Calculated properties

We ran WC on rhombohedral BrIn₂Ni₃P (space group R3m) ((0001) plane strained biaxially by -2%) and found that its density of states within about 0.2 eV of the Fermi level is 0.469 states/eV per atom.
When tetragonal Al₂Co₂Pt (space group I4/mmm) is calculated with PBE (remark: doubtful), the density of states within about 0.2 eV of the Fermi level is 0.831 states/eV per atom.
We ran PET-OMAD-S (machine-learned potential) on orthorhombic GeNiSiTi (space group Pmn2₁) (shear strain of +6.75% between the [001] and [100] directions) and found that its energy relative to the unstrained cell is 7.845 meV/atom and its shear stress is 2.881 GPa.
We ran PBE+D3(BJ) on trigonal ordered Zr₀.₅Ti₀.₅S₂ (space group P3̄m1) (under biaxial strain of +2.4% in the (0001) plane, other dimensions fixed) (remark: without LO-TO splitting) and found that its highest zone-center phonon is 348 cm-1.